compound & symmetry & system & theory & remark & result \\
\hline
melt-quenched amorphous InGaZnO₄ (quench rate 270 K/ps) & - & 24 Zn atoms, pristine, quenched model 3 & HSE06 on r²SCAN geometries & such values missed their lab check; a learned potential made the glass & overall mean magnitude of the ⁶⁷Zn NMR quadrupolar coupling C_Q 23.4 MHz; mean absolute value of C_Q (e²qQ/h) for ⁶⁷Zn in the 18 ZnO4 polyhedra 22.1 MHz; mean absolute value of C_Q (e²qQ/h) for ⁶⁷Zn in the 5 ZnO5 polyhedra 23.3 MHz \\
bare α-Al2O3(0001) & - & ordered monolayer of the phosphonic acid C12H27O3P (R-PO(OH)2 → RPO3H* + H*, R = dodecyl, H* on a surface anion) & optB88-vdW on rev-vdW-DF2 geometries & not checked against measurements; a small difference, which magnifies errors; at one density or more, protons moved, so the layer isn't quite the equation's product; at one density or more, includes a rearrangement of the surface & grafting energy per additional molecule between grafting densities of 2.56 and 3.41 nm⁻² (negative = favourable) -3.4 eV; grafting energy per additional molecule between grafting densities of 3.41 and 5.11 nm⁻² (negative = favourable) -4.4 eV \\
HfPtSi & Pnma & r2SCAN structure, axes b < a < c & LAK & its Fermi surface is small, so slight doping could change this greatly & ballistic conductance per unit area across the (111) plane 0.0528 ×10¹⁵ S/m² \\
amorphous mixed oxide of indium, gallium and zinc in the atomic proportions 3:2:1 & - & In atom (bonded to 4 O and 1 H; to 5 O without the defect; 1.89 Å from the defect) at interstitial H (charge -1; as H on metal; nearest metals Zn at 1.8 Å, In at 1.9 Å, Ga at 2.9 Å, Zn at 3.1 Å and In at 3.1 Å) & r2SCAN & such values missed their lab check, which had only other elements; a learned potential made the glass; usually not the lowest form at this charge & quadrupole coupling constant C_Q of ¹¹⁵In 252 MHz; ηQ 0.61 \\
gaseous AsMe2(SH) & - & - & PBE0-D3(BJ) & - & dipole moment 1.51 D; HOMO energy level -7.03 eV; theoretical ε_LUMO − ε_HOMO 6.49 eV; zero-point vibrational energy 218.9 kJ/mol; S⦵(298 K) 355 J/(mol K); calculated harmonic wavenumber of the strongest IR absorption band 590 cm⁻¹ \\
gas-phase reaction iPr-dad → CH3CH(CH3)NCHCHNCHCH3 + CH3 & - & iPr-dad: 1,4-diisopropyl-1,4-diazabutadiene & RPBE//PBE0-D3(BJ) & - & 298 K enthalpy of reaction 237.7 kJ/mol \\
monoclinic (P21/c) Hf0.5Zr0.5O2 with La on 6.25% of the cation sites, Al on 6.25% of the cation sites and compensating vacancies on 3.12% of the O sites & - & stress-free, one quasi-random Hf14Zr14La2Al2O62 cell & r2SCAN & not checked against measurements & mean optical dielectric constant 4.57 \\
reaction Ru(CH3)Cp(CO)2(g) + 14 H2O(g) → Ru(s) + 8 CO2(g) + 18 H2(g) & - & - & optB88-vdW//rev-vdW-DF2 & this method missed its lab check, putting depositions too far uphill & E_elec(products) − E_elec(reactants) 4.67 eV; ΔG_rxn (200 °C, each gas at 1 bar) -3.84 eV; ΔG_rxn (300 °C, each gas at 1 bar) -4.96 eV; ΔG_rxn (400 °C, each gas at 1 bar) -6.13 eV \\
SiH₂F* → SiHF* + H* on the Si/Ti-terminated C54-TiSi₂(131) surface (lattice parameters a < b < c) & - & - & harmonic transition-state theory on RPBE//rev-vdW-DF2 & - & log10 of the rate constant of the forward reaction in s⁻¹ at 200 °C 7.8; log10 of the rate constant of the forward reaction in s⁻¹ at 300 °C 8.8; log10 of the rate constant of the forward reaction in s⁻¹ at 400 °C 9.5; base-10 logarithm of the per-site reverse rate constant in s⁻¹ at 300 °C and unit coverages 9.5 \\
wurtzite gallium nitride & - & Ge_N center, μ_tot(q = +5) = 0 μB, μ_tot(q = +4) = 1 μB, q = +4 in a metastable atomic configuration & DD-r²SCAN & it has rearranged away from the named sites; the same atoms are lower as another defect; one charge is never the lowest (negative U); an unsure charge correction; such values missed their lab check & vertical transition energy for radiative electron capture, initial charge state +5 1.20 eV; vertical absorption energy for exciting a valence band electron to the defect at charge +5 2.49 eV \\
hydrogenated amorphous silicon carbonitride (SiCN:H) with 21% H (modelled as Si46N32C26H28) & - & reaction Si-N + NH3 → Si-NH2 + H-N of one molecule with one Si-N bond, at one 1.73 Å bond picked as typical, with the attacked Si bonded to 1 H, 2 N and 1 C, and the leaving N to 3 Si at angles of 123° and 126° to the bond, in the product & r²SCAN+rVV10 & the glass is a bond-switching model; other bonds change too; the attacked bond doesn't fully break & partial charge of the attacked silicon from Bader analysis 2.93 e; QTAIM charge of the leaving N atom -2.00 e; Bader charge on the N atom of the molecule -1.64 e; partial charge (Bader) on the transferred H 0.39 e \\
alpha-quartz silica & P3₂21, no. 154 & C_Si–Cuᵢ center, charge +2, spin 1/2, about C1 symmetry, nucleus: Cu with 3 O at 1.80 to 2.14 Å and 1 Si at 2.61 Å, part of the defect and with the most spin & PBEsol on HSE06 geometries & transition-metal guests' couplings missed their lab check; the orbital term is left out, and may be large & b(⁶³Cu) in A∥ = a + 2b 196 MHz \\
5-layer stack of WS2 in AbA BcB CbC BaB AbA stacking & - & stacking listed bottom to top, anions in uppercase & rev-vdW-DF2 with spin-orbit coupling & not checked against measurements & valence-band maximum (VBM) at Γ vs. vacuum above the slab -5.397 eV; proportion of the valence-band-edge state localised in layer 1 from the bottom 2 %; proportion of the valence-band-edge state localised in layer 2 from the bottom 15 %; proportion of the valence-band-edge state localised in layer 3 from the bottom 34 %; proportion of the valence-band-edge state localised in layer 4 from the bottom 38 %; proportion of the valence-band-edge state localised in layer 5 from the bottom 10 % \\
single Mg atom on Se-deficient freestanding monolayer 1H-MoSe₂, one Se atom removed from the top surface & - & at the top of the penetration barrier & r²SCAN+rVV10 & the spin state depends on the k-mesh & site-projected moment of Mg (Hirshfeld scheme) 0.06 μ_B; total magnetic moment 0 μ_B \\
PSG with a 1:8 P:Si atomic ratio (modeled as Si₃₂P₄O₇₄) & - & reaction P-O + NH3 → P-NH2 + H-O of one molecule with one P-O bond, single 1.59 Å bond picked for low TS energy, attacked P 4-fold coordinated by O, leaving O 2-fold coordinated by P, bond angle at that O 132° & PBE0-D3(BJ) on r²SCAN+rVV10 geometries & the same calculation in r2SCAN+rVV10 missed its lab check on reaction energies; the glass is a bond-switching model & reaction energy relative to the gas-phase molecule and the pristine glass (negative = exothermic) -0.05 eV \\
adsorbate-free TiN(100) paired with non-crystalline HfO₂ bearing 6.7 OH per square nanometre & - & initial uptake of MoO2Cl2 after the inhibitor butylphosphonic acid (100 Pa; a full layer wherever it stays), precursor supplied at 10 Pa & transition-state theory on r²SCAN+rVV10 (no better than guessing on published processes) & this method missed its lab check on sticking probabilities; first steps on ideal surfaces, not a film's selectivity; one patch of a glass that a learned potential made; the limits are for a further step that takes 1 s or no time; this approach missed its lab check on selectivity; uptake on HfO2 is rough; uptake on TiN(100) is rough & lower bound of log10 of the TiN(100)-to-HfO₂ uptake-rate ratio at 250 °C -31.4; lower bound of log10 of the TiN(100)-to-HfO₂ uptake-rate ratio at 400 °C -27.6; lower bound of log10 of the TiN(100)-to-HfO₂ uptake-rate ratio at 550 °C -25.3; upper limit of log10 of the uptake rate on TiN(100) over that on HfO₂ at 250 °C -19.2; upper limit of log10 of the uptake rate on TiN(100) over that on HfO₂ at 400 °C -15.2; upper limit of log10 of the uptake rate on TiN(100) over that on HfO₂ at 550 °C -12.7 \\
AlN(10-10), with one NH2 on each top Al and one H on each top N, after adsorbing 6.5 HF per nm² & - & 0.93 nm² cell & r²SCAN+rVV10 & - & vacuum potential energy step change from the unmodified surface, relative to the deep-slab potential -0.03 eV \\
cleavage of the Si–N bond by HF in water for the Si(OH)₃-NHBH₂ cluster model of SiBN & - & associative pathway, 3 additional explicit waters, etchant concentration 1 mol/L & PBE0-D3(BJ)/SMD//B3LYP-D4 & this method missed its lab check & ΔGRC relative to isolated reactants (T = 25 °C) 13.0 kJ/mol; Gibbs energy of activation for TS1 measured from the separated reactants (Si-F formation and H transfer, 25 °C) 60.4 kJ/mol; free energy of the adduct intermediate relative to the isolated reactants at 25 °C 36.3 kJ/mol; ΔG‡ of the second TS (Si–N scission with H transfer, 25 °C) measured from the separated reactants 69.3 kJ/mol; ΔG of the product complex vs. separated reactants (25 °C) -44.5 kJ/mol \\
dissociation of adsorbed SiH₂Cl into adsorbed SiHCl and H on the Co/Si-terminated CoSi₂(110) surface & - & - & RPBE//rev-vdW-DF2 & not checked against measurements & ΔE_rxn (species adsorbed separately) 0.03 eV \\
adsorbed AlH(CH₂CHCH₂) on Al/Co-terminated CoAl(110) & - & - & rev-vdW-DF2 & this method missed its lab check & formation energy, ΔE_form, using solid Al, CH₄ gas and H₂ gas as references 1.02 eV \\
AuAl2 & Fm-3m & N trapped at a vacancy of Al & PBEsol on rescaled r²SCAN geometries & not checked against measurements & log₁₀(N_vac/N_host) for a trapped N fraction of 0.5 at T = 100 °C -20.0; log₁₀(N_vac/N_host) for a trapped N fraction of 0.5 at T = 400 °C -11.0; log₁₀(N_vac/N_host) for a trapped N fraction of 0.5 at T = 800 °C -6.8 \\
the reaction Cu(CF3C(O)CC(CF3)O)(vtms)* → Cu(vtms)* + CF3C(O)CC(CF3)O* on Al-terminated θ-CuAl2(001) & - & vtms: vinyltrimethylsilane, SiC5H12 & harmonic transition-state theory on rev-vdW-DF2 & this method missed its lab check on barriers & log10 of the rate constant of the forward reaction in s⁻¹ at 200 °C 4.4; log10 of the rate constant of the forward reaction in s⁻¹ at 300 °C 6.0; log10 of the rate constant of the forward reaction in s⁻¹ at 400 °C 7.2; base-10 logarithm of the per-site reverse rate constant in s⁻¹ at 300 °C and unit coverages 1.0 \\
amorphous In-Ga-Zn oxide (In:Ga:Zn = 2:2:1) & - & Ga atom (bonded to 3 O; to 4 O without the defect; 3.10 Å from the defect) at interstitial H (charge -1; as a hydroxyl; nearest metals Zn at 2.5 Å, In at 2.7 Å, Zn at 2.7 Å, In at 3.0 Å and Ga at 3.1 Å) & HSE06 on r²SCAN geometries & such values missed their lab check; a learned potential made the glass; metals trap two of the electrons, and in HSE06 such forms are almost never as stable as charge +1 & ⁷¹Ga quadrupolar coupling constant C_Q 20.1 MHz \\
free-standing (101) slab of polar orthorhombic (Pca21) HfO₂ with 8 cation layers & - & polar c axis, 3 O replaced with F (2 F per O) on each face of a 36 Å² surface cell & one-shot HSE06 on r²SCAN+rVV10 orbitals and geometries & not checked against measurements; includes the effect of the field from its faces' net charge; it may have no barrier to the lower form; only metastable & surface excess energy per unit area, averaged over the top and bottom surfaces and referenced to the crystal and free HF and H₂O at 0 K -0.686 J m-2; relative energy ΔE with the bulk m-phase (P21/c) and isolated HF and H₂O at 0 K as reference states -122.9 meV per cation; reaction energy ΔEr of the pristine film with HF, releasing H₂O, per O replaced by 2 F (negative if favourable) -1.982 eV \\
Co(0001) (clean surface) & - & reaction Ru(tmm)(CO)3 → C7H5O3Ru* + H* (by C-H scission; Ru(tmm)(CO)3 = tricarbonyl(trimethylenemethane)ruthenium) at a full inhibitor layer of 3-hexyne (bound by hexyne → C6H9* + ½ H2; 3.4 per nm²), simulation cell cross-section 1.47 nm² & rev-vdW-DF2//r²SCAN+rVV10 & not checked against measurements & ΔE, separated reactants → adsorbed products 1.67 eV \\
gaseous Ta(OEt) & - & name: ethoxotantalum & ωB97M-V without VV10//ωB97X-D3(BJ) & - & dipole moment 2.13 D \\
Be-substituted rocksalt MgO (3 Be_Mg per 16-f.u. cell) & - & minimum-energy configuration among those sampled, fully optimized, Cm symmetry, a ≤ b ≤ c in pseudocubic notation & LDA & the same calculation in PBEsol on the r2SCAN+rVV10 structure missed its lab check & optical dielectric constant along the a axis 3.13; ε∞ along b 3.13; clamped-ion dielectric constant in the c direction 3.13 \\
gas-phase dissociative electron attachment e⁻ + SiCpCl → SiCl + Cp⁻ & - & - & PBE0-D3(BJ)//ωB97X-D3(BJ) & not checked against measurements & minimum energy thermochemically required for the reaction at 0 K 1.46 eV \\
amorphous Al2O3 between TiN(001) electrodes with 5.2 more O per nm² & - & O atom (bonded to 2 Al at 1.82 to 2.02 Å and 1 Ti at 1.86 Å; bonded to the added Al; 2.0 Å into the amorphous Al2O3 from the electrode's outer plane) at Al on Ti's site (2.0 Å into the amorphous Al2O3 from the electrode's outer plane) in a stack & r²SCAN ΔSCF & atoms' shifts narrowly missed their lab check; one small model of the interface; the stack has a lower, rebuilt form; includes a wider rearrangement of the stack; atoms move off their sites; the oxide's binding energies are probably too high & XPS binding energy of O 1s with respect to the Fermi level, calibrated to a single experimental line 530.32 eV \\
B3 aluminum arsenide & - & Na_Al center & r2SCAN & - & Q_Bader(Na), q = +1 0.83 e; Q_Bader(Na), q = -2 0.78 e \\
indium gallium oxide (amorphous, 2 In per 1 Ga) & - & Ga atom (bonded to 4 O; 2.57 Å from the defect) at an O vacancy (charge 0; the missing O was bonded to 2 In and 1 Ga; nearest metals In at 1.7 Å, In at 1.7 Å, Ga at 2.6 Å, Ga at 3.1 Å and Ga at 3.3 Å) & LAK on r²SCAN geometries & such values missed their lab check; a learned potential made the glass; it may ionize in a larger cell & ⁷¹Ga quadrupolar coupling constant C_Q -16.3 MHz \\
gas-phase dissociative ionization e⁻ + SiH3(OMe) → SiH3 + OCH3⁺ (rearranged) + 2 e⁻ & - & - & PBE0-D3(BJ)//ωB97X-D3(BJ) & not checked against measurements & minimum energy thermochemically required for the reaction at 0 K 11.76 eV \\